Computed values

crystal & case & method & remark & result \\
\hline
methylated amorphous SiO$_{2}$ with 2.8 × 10¹⁴ Si-CH$_{3}$/cm² and 1.4 × 10¹⁴ OH/cm² (SiOCH model) & SiCl4 adsorbed, 1.45 nm² supercell, gas pressure 10 Pa & transition-state theory on r2SCAN+rVV10 & not checked against measurements; one patch of a glass that a learned potential made; the slab may have a lower form & log10 of the fractional coverage of physisorbed or chemisorbed intact molecules in equilibrium with the gas at 250 °C, not counting reactions -8.1 \\
pristine (100) surface of TiN & HfCl4 adsorbed on a full inhibitor layer of butylphosphonic acid (bound by BuPO3H2 → PC4H10O3* + ½ H2; 5.6 per nm²), less one molecule per cell,, 1.78 nm² supercell, gas pressure 10 Pa & transition-state theory on r2SCAN+rVV10 & not checked against measurements; with estimated vibrations & log10 of the fractional coverage of physisorbed or chemisorbed intact molecules in equilibrium with the gas at 250 °C, not counting reactions -8.8 \\
amorphous Si3N4 with 4.3 NH2 and 4.3 NH per nm² & MoCl5 adsorbed on a full inhibitor layer of 1,2,4-triazole (bound by triazole + NH2* → C2H2N3* + NH3; 3.4 per nm²), less one molecule per cell,, 1.16 nm² cell, gas at 10 Pa & transition-state theory on HSE06-D3(BJ)//r2SCAN+rVV10 & not checked against measurements; one patch of a glass that a learned potential made; the slab has a lower form; with estimated vibrations & log10 of the fractional coverage of physisorbed or chemisorbed intact molecules in equilibrium with the gas at 400 °C, not counting reactions -1.6 \\
amorphous Ta$_{2}$O$_{5}$ with 4.7 OH/nm² & butanethiol adsorbed, 1.27 nm² supercell, gas pressure 10 Pa & transition-state theory on optB88-vdW//r2SCAN+rVV10 & not checked against measurements; one patch of a glass that a learned potential made; the slab has a lower form & log10 of the fractional coverage of physisorbed or chemisorbed intact molecules in equilibrium with the gas at 250 °C, not counting reactions -1.4 \\